DFT results

Calculations on CuO (F-43m) (-1.2% uniaxial strain along [110]) with HISS (remark: doubtful: the cells may differ in a second way, such as a distortion that only some of them made, so their differences needn't come from the stated change) yield an electronic DOS in a window of about ±0.2 eV centered on the Fermi energy of 0.450 states/eV per atom, a mean carrier speed at the Fermi energy of 4.493 10⁵ m/s, an E(ε) − E(0) of -18.28 meV atom⁻¹ and a tension-positive uniaxial stress of 13.92 GPa.

Calculations on Ba3Sc2Cu2O5S2 (I4/mmm) (uniaxial [001] strain of -2.25%) with DFT-PBEsol yield a low-frequency dielectric constant of 24.

With vdW-DF3-opt2, we obtain for ordered K0.5Na0.5CuBr2 (I222) an electron effective mass of 0.60 m0.

Calculations on Ta2Nb4C3N3 (P3m1) with rMS-RPBEl yield a formation energy from the elements of -0.8 eV/atom.

With PET-OMat-S (machine-learned potential), we obtain for YAuAg (Cmcm) an atomic volume of 22 Å3/atom.

Calculations on Li2GeSe2Te (Imm2) (+1.5% (001) biaxial strain) with AM05 yield an E(ε) − E(0) of 1.298 meV atom⁻¹ and a half-trace of the in-plane stress tensor (compression negative) of 0.570 GPa.

With DFT-r2SCAN, we obtain for ordered Mg0.75Hg0.25Se (P-43m) (+0.8% (111) biaxial strain) (remark: without LO-TO splitting) a top zone-centre optical mode of 296 cm⁻¹.

Calculations on mercuric selenide (Pnma) (under biaxial strain of -2.25% in the (100) plane, other dimensions fixed) with rVV10 yield an E(ε) − E(0) of 6.993 meV atom⁻¹ and a half-trace of the in-plane stress tensor (compression negative) of -1.812 GPa.

Calculations on V2MoRh (P4/mmm) with DFT-PBEsol yield a K0 of 250 GPa.

Calculations on ordered Cd0.8Hg0.2S (I-4m2) with DFT-PBEsol yield a C13 of 54.85 GPa, a C33 of 73.27 GPa, a C44 of 25.77 GPa, a Poisson's ratio νH in the Hill approximation of 0.371, an aggregate compressional wave velocity VP of 3.942 km/s and a shear sound speed (polycrystalline) of 1.785 km/s.

With DFT-PBEsol, we obtain for KSrRhF6 (P312) a theoretical direct gap Eg,dir of 1.974 eV.

With DFT-HSE06, we obtain for radium telluride (Fm-3m) a theoretical direct gap Eg,dir of 2.859 eV.

Calculations on Li2CrO2 (P-3m1) with PBEsol+U (remark: not the ground state) yield a magnetization M of 0.6 μ_B/atom.

Calculations on beta-hafnium nitride chloride with DFT-PBEsol yield a theoretical bandgap of 2.2 eV. In the lab, it shows a band gap of 3.5 eV (β, indirect, approximate).

With DFT-r2SCAN, we obtain for hexagonal cesium vanadium trichloride (remark: not the ground state) a largest on-site spin moment of 2.617 μ_B. In experiments on it, the ordered moment is 1.9 μB (CsNiCl3 type, single crystal, for V, extrapolated to 0 K).

Calculations on WHfTaC3 (Imm2) with r²SCAN+SOC yield an atomic volume of 11 Å3/atom.

Calculations on ordered Zn0.4Cd0.6Te (I-4m2) with r²SCAN+D3(BJ) yield an electron effective mass of 0.10 m0.

With HSE12s, we obtain for LaAgNiZn (R3m) a Debye temperature derived from elastic moduli of 213.9 K.

Calculations on beta-silver aluminum oxide (under biaxial strain of -3.6% in the (001) plane, other dimensions fixed) with HISS+SOC yield a theoretical direct gap Eg,dir of 3.499 eV.

Calculations on wurtzite gallium(III) arsenide with TPSSh yield a theoretical direct gap Eg,dir of 1.156 eV. In the lab, GaAs (cubic, F-43m) shows a band gap of 1.42 eV (direct).

Calculations on ordered Zr0.25Ti0.75S2 (R-3m) with r²SCAN+rVV10 (remark: doubtful: the gap is so narrow that the bands may be inverted) yield a hole effective mass (harmonic mean over directions) of 0.260 m0.

Calculations on NaLaIn2Cl6 (R3) with DFT-PBEsol yield a min. optical phonon freq. at Γ (imag. as negative) of 43.17 cm⁻¹, a relative permittivity εr (electronic contribution, averaged over directions) of 3.532, an isotropically averaged refractive index n(λ → ∞) of 1.879 and an optical anisotropy Δn (ne − no) of -0.024.

With PET-OMat-S (machine-learned potential), we obtain for calcium fluoride (Fm-3m) (+3% (110) biaxial strain) an E(ε) − E(0) of 10.08 meV atom⁻¹ and a half-trace of the in-plane stress tensor (compression negative) of 3.662 GPa.

With MACE-MPA-0 (machine-learned potential), we obtain for B2 AuMg (+2.25% (001) biaxial strain) a min. optical phonon freq. at Γ (imag. as negative) of 173.3 cm⁻¹.

With HISS, we obtain for zinc-blende Si0.5Ge0.5 (F-43m) an atomic volume of 21 Å3/atom.

Calculations on Ag2AuIn (P4/mmm) with optPBE-vdW yield a min. optical phonon freq. at Γ (imag. as negative) of 60.86 cm⁻¹.

Calculations on ScPtAgIn (F-43m) with DFT-HSE06 yield a K0 of 123 GPa.

With PET-OMat-S (machine-learned potential), we obtain for Nb3Ti2Mo (Amm2) a min. optical phonon freq. at Γ (imag. as negative) of 120.2 cm⁻¹.

Calculations on ordered ZnSe0.125Te0.875 (P3m1) (-1% (10-10) biaxial strain) with GW (G0W0@r²SCAN) yield a theoretical bandgap of 1.8 eV.

Calculations on AlCu3 (P4/mmm) with TM yield an electronic DOS in a window of about ±0.2 eV centered on the Fermi energy of 0.304 states/eV per atom and a mean carrier speed at the Fermi energy of 9.891 10⁵ m/s.

Calculations on MgCrO4 (P21/c) (on the lattice of MgMoO4) with DFT-HSE06 yield a min. optical phonon freq. at Γ (imag. as negative) of 43.97 cm⁻¹.

Calculations on Ir2Ag5 (C2/m) with vdW-DF3-opt2 yield a theoretical bandgap of 0.0 eV.